When MgN<sub>4</sub>SiW (space group R-3) is calculated with r²SCAN, the energy of formation is -0.89 eV per atom.

When MgNb<sub>2</sub>Ru<sub>4</sub>Sn (space group R-3m) is calculated with r²SCAN, the energy of formation is -0.41 eV per atom.

When CaCo<sub>2</sub>O<sub>4</sub> (space group Fd-3m) is calculated with r²SCAN, the energy of formation is -1.82 eV per atom.

We ran r²SCAN+U on O<sub>8</sub>SrThV<sub>2</sub> (space group P2<sub>1</sub>/c) and found that its energy of formation is -3.14 eV per atom.

When Pt<sub>4</sub>Sb<sub>4</sub>Zr<sub>3</sub> (space group I-42m) is calculated with r²SCAN, the energy of formation is -1.02 eV per atom.

We ran r²SCAN on MoSiW (space group P-62m) and found that its energy of formation is -0.14 eV per atom.

We ran r²SCAN on Ca<sub>3</sub>LaO<sub>4</sub> (space group Pm-3m) and found that its energy of formation is -3.08 eV per atom.

When InSbSeS2 (space group P3m1) is calculated with optB86b-vdW, the energy of formation is -0.40 eV per atom.